Formula & Symmetry & Method & Lattice thermal conductivity along the a axis at 300 K from the Boltzmann transport equation with r2SCAN [W/m-K] & BTE-calculated b-direction phonon thermal conductivity κ$_{ph}$ at 300 K in r2SCAN [W/m-K] & κ$_{ph}$ ∥ c (300 K, BTE, r2SCAN) [W/m-K] & Phonon MFP at 50% of cumulative κ$_L$ at 300 K from the Boltzmann transport equation with r2SCAN [nm] & Isotopically pure average lattice thermal conductivity at 300 K (r2SCAN, BTE) [W/m-K] & Relative weight of four-phonon processes in the scattering of heat-conducting phonons at 300 K (r2SCAN Boltzmann transport) [%] \\
\hline
Cu2ZnSiSe4 & I-42m & r2SCAN & 5.85 & 5.85 & 5.26 & 181.8 & 5.71 & 14.0 \\